{"formula": "a-HfO2 with a surface OH coverage of 6.7 per nm²", "case": "Hf(NO3)4 adsorbed on a full inhibitor layer of acetic acid (bound by AcOH + OH* → C2H3O2* + H2O; 6.7 per nm²), less one molecule per cell,, supercell area of 1.19 nm²", "xc": "r²SCAN+rVV10", "remark": "one patch of a glass that a learned potential made", "shortest Hf–O distance between the molecule and an inhibitor (Hf in the molecule, O in the inhibitor) [Å]": 2.12, "height of the precursor Hf atom above the topmost heavy atom of the undisturbed layer [Å]": 1.8, "net molecular charge in the adsorbed state (Bader partitioning) [e]": -0.15}